First-principles data

When the (11-20) Ca2SbBr surface (P-6m2) (10.6 Å thin film) is calculated with PBE+D3(BJ), the EA is 3.2 eV.
When a sheet of SnSSe (C2/m) (1 layer) is calculated with PBE+D3(BJ), the EA is 5.2 eV.